Calculations on Hf2ZnIn (I4/mmm) with r2SCAN yield a nearest-neighbour bond length d(Hf–In) of 3.01 angstrom and a nearest-neighbour bond length d(Hf–Zn) of 3.01 angstrom. Calculations on LuFe₄Al₈ (I4/mmm) with r2SCAN yield a Fe–Fe nearest-neighbor distance of 2.49 angstrom, a nearest-neighbour bond length d(Fe–Al) of 2.51 angstrom and a nearest-neighbour bond length d(Lu–Al) of 2.94 angstrom.